{"compound": "Bi1 Ca2 O1 Sb1 Sr2", "space_group": "#107", "system": "free carriers (electrons)", "method": "HSE06 + SOC", "thermopower at 600 K for a doping level of 1e+18 cm⁻³ [uV/K]": -420, "thermopower at 600 K for a doping level of 1e+19 cm⁻³ [uV/K]": -229, "thermopower at 600 K for a doping level of 1e+20 cm⁻³ [uV/K]": -83}
{"compound": "barium tungsten oxide-II", "system": "free carriers (electrons)", "method": "r²SCAN + SOC", "remark": "The electrons are so heavy that they may hop rather than move in bands, which the calculation assumes", "thermopower at 600 K for a doping level of 1e+18 cm⁻³ [uV/K]": -734, "thermopower at 600 K for a doping level of 1e+19 cm⁻³ [uV/K]": -535, "thermopower at 600 K for a doping level of 1e+20 cm⁻³ [uV/K]": -336, "thermopower at 600 K for a doping level of 1e+21 cm⁻³ [uV/K]": -133}